First-principles data

crystal & case & method & remark & electric quadrupole coupling constant C_Q of the O-17 nucleus [MHz] \\
\hline
amorphous InGaZnO4 & O atom (bonded to 1 In and 3 Zn; to 2 In and 2 Zn without the defect; 2.50 Å from the defect) at an O vacancy holding two H (charge 0; as two H on metals; the missing O was bonded to 1 In and 2 Ga; nearest metals Ga at 2.0 Å, Ga at 2.0 Å, In at 2.4 Å, Zn at 2.9 Å and Zn at 3.0 Å) & LAK on r²SCAN geometries & such values missed their lab check; a learned potential made the glass & 2.49 \\